First-principles data

According to DFT-PBEsol, orthorhombic CrMg₂SeO₈ [Amm2, #38] has a formation energy per atom of -1.9 eV per atom.
According to DFT-PBEsol, monoclinic MnHgTe₂ [Cm, #8] (lattice fixed to that of CdMnTe₂) has a computed bandgap energy of 0.3 eV.
According to DFT-PBEsol, CaCuSnO4 [I4mm] has a V/N of 12 Å³ per atom.
At the DFT-PBE level, orthorhombic VB₂C₂ [Pbam, #55] shows a V/N of 8 Å³ per atom.
At the PW91 level, double perovskite ScBa2TaO6 [Fm-3m] (P4/mmm order with 100% unlike pairs) shows a V/N of 14 Å³ per atom.
According to DFT-PBEsol, tetragonal InLiO₂ (at p = 10 GPa) has an electron band mass of 0.32 mₑ.
At the PET-OMat-S (machine-learned potential) level, tetragonal GaNi₂Nb [P4/mmm, #123] shows a formation energy per atom of -0.3 eV per atom.
According to DFT-PBE, Ge3N4 [P31c] has an electron band mass of 0.24 mₑ.